Computed values

[Boltzmann equation in PET-OMat, on a structure that the potential relaxed and DFT didn't] Nb2V10Au3Hg (Pmmm), temperature: 300 (remark: without scattering by electrons or spins; metallic, and in good metals electrons carry most of the heat; the lattice part leaves out scattering by electrons, so may be too high): average phonon thermal conductivity at 300 K from Boltzmann transport with an ML potential = 7.50 W/m-K, highest principal lattice thermal conductivity at 300 K from the Peierls–Boltzmann equation with a machine-learned force field = 8.91 W/m-K, lowest principal lattice thermal conductivity (LTC) at 300 K from a phonon BTE calculation with a machine learning potential (MLP) = 5.32 W/m-K, ratio of maximum to minimum directional lattice thermal conductivity at 300 K from the Boltzmann transport equation with a machine learning interatomic potential = 1.67, Tr(κ_L)/3 of the isotope-pure crystal at 300 K from the phonon Boltzmann equation with an ML interatomic potential = 7.54 W/m-K, MLIP lattice thermal conductivity in the a direction at 300 K from the phonon BTE = 5.32 W/m-K